AlN(0001) with OH on three in four of the top Al atoms and H2O on the rest, recoil ejection of Al(OH) from the surface, single 12.62 eV recoil event, entire Al(OH) fragment knocked perpendicularly away from the surface, initially held by 3 Al–N bonds with its Al atom 2.28 Å lower than the highest atom, lateral cell area 1.00 nm², 0 K | r2SCAN molecular dynamics (remark: may be off, as the trajectory didn't conserve energy well) | normal component of the Al(OH) kinetic energy after 7.32 fs 11.04 eV | normal component of the Al(OH) kinetic energy after 15.16 fs 7.86 eV | normal component of the Al(OH) kinetic energy after 24.03 fs 4.82 eV | normal component of the Al(OH) kinetic energy after 37.53 fs 2.08 eV | normal component of the Al(OH) kinetic energy after 58.53 fs 1.00 eV | normal component of the Al(OH) kinetic energy after 87.03 fs 0.55 eV